First-principles data

YSb on an InAlAs2 (110) substrate; r2SCAN; interfacial energy γ -0.36 J/m^2